Simulation summary

| Formula | Space group | System | Functional | Remark | 1/(e·abs(mean RH)) at 295 K [×10²² cm⁻³] | Hall mobility per nanometre of carrier mean free path (T = 295 K) [cm² V⁻¹ s⁻¹] |
|---|---|---|---|---|---|---|
| D019 La₃Al | - | r2SCAN-optimized geometry | r2SCAN + Boltzmann transport with a constant mean free path | this method missed its lab check | 5.34 | 0.782 |
| Cu1 Mg1 Sn1 | #216 | r2SCAN-optimized geometry | HSE06 + Boltzmann transport with a constant mean free path | the same calculation in r2SCAN missed its lab check | 3.26 | 1.79 |
| Rh2 Si1 | #62 | r2SCAN cell and atomic positions, with c > a > b | PBEsol + Boltzmann transport with a constant mean free path | the same calculation in r2SCAN missed its lab check | 3.52 | 1.30 |
| BaIr2In9 | P6/mmm | r2SCAN structure | r2SCAN + spin-orbit coupling + Boltzmann transport with a constant mean free path | the same calculation in r2SCAN missed its lab check | 0.523 | 2.61 |
| shandite-type Rh₃Tl₂S₂ | - | r2SCAN-optimized geometry | PBEsol + Boltzmann transport with a constant mean free path | the same calculation in r2SCAN missed its lab check | 1.14 | 2.87 |
| CaRhIn | Pnma | r2SCAN structure, axes b < a < c | LAK + Boltzmann transport with a constant mean free path | the same calculation in r2SCAN missed its lab check | 2.09 | 2.00 |
| AlB2-type ZrB2 | P6/mmm | r2SCAN structure | PBEsol + Boltzmann transport with a constant mean free path | the same calculation in r2SCAN missed its lab check | 0.354 | 7.57 |
| La3 Tl5 | #63 | r2SCAN cell and atomic positions, with c > a > b | HSE06 + Boltzmann transport with a constant mean free path | the same calculation in r2SCAN missed its lab check | 2.12 | 0.945 |
| C4 Rh1 Sc3 | #71 | r²SCAN geometry, a < b < c setting | LAK + Boltzmann transport with a constant mean free path | the same calculation in r2SCAN missed its lab check; the lattice has imaginary phonons at 295 K in one or more functionals; so anisotropic that a polycrystal's value can lie far from the mean | 3.00 | 1.16 |
| B4 Co2 Mo1 | #71 | r²SCAN geometry, a < b < c setting | PBEsol + Boltzmann transport with a constant mean free path | the same calculation in r2SCAN missed its lab check | 4.58 | 0.936 |
| ScGe | Cmcm | r2SCAN structure, axes c < a < b | LAK + Boltzmann transport with a constant mean free path | the same calculation in r2SCAN missed its lab check; so anisotropic that a polycrystal's value can lie far from the mean | 2.24 | 1.77 |
| Y3AlC | Pm-3m | r2SCAN structure | r2SCAN + spin-orbit coupling + Boltzmann transport with a constant mean free path | the same calculation in r2SCAN missed its lab check; its Fermi surface is small, so slight doping could change this greatly | 0.0447 | 6.36 |